Bi at the fcc Au Σ7 (321)[1̄11] symmetric tilt GB, on an Au site at a distance of 0.6 Å from the grain boundary plane, 1 solute atom per 0.95 nm² of boundary by DFT-r2SCAN (remark: this method missed its lab check) -> E_seg relative to a substitutional site in bulk Au (negative if bound) -0.40 eV